{"compound": "Zn4MoHf", "space_group": "F-43m", "method": "r2SCAN", "real part ε1 of the complex permittivity for 633 nm light": 7.8, "imaginary part of the relative permittivity at 633 nm": 21}
{"compound": "BiRh2O5", "space_group": "Pnma", "method": "r2SCAN", "real part ε1 of the complex permittivity for 633 nm light": 7.3, "imaginary part of the relative permittivity at 633 nm": 3.2}